First-principles data

mBEEF gives Ga$_{2}$In$_{2}$Sc$_{3}$N$_{7}$ in R3m, no. 160 (remark: doubtful: it includes the strain energy of another functional's geometry) a heat of formation of -0.82 eV/atom.

vdW-DF-cx gives Ag-site Mo (Mo$_\text{Ag}$) in chalcopyrite silver indium telluride (10% Mo) (remark: doubtful) a M$_{tot}$ per cell of 0.292 μB and a maximum local spin moment of 0.158 μB.

hybrid DFT (HSE06) predicts that a neutral Zn vacancy (V$_\text{Zn}$) (12-fold site) in Zn$_{10}$Cu$_{2}$Sc in P$\bar{1}$, no. 2 (26-atom cell, from the pure elements) (remark: doubtful: it includes the strain energy of another functional's geometry) has a defect formation enthalpy ΔH$_{f}$ of 1.01 eV.

r2SCAN+rVV10 predicts that the (001) surface plane of Ni$_{2}$HfTe$_{3}$ in C2/m, no. 12 (14.2 Å film) has a theoretical bandgap energy of 0.00 eV.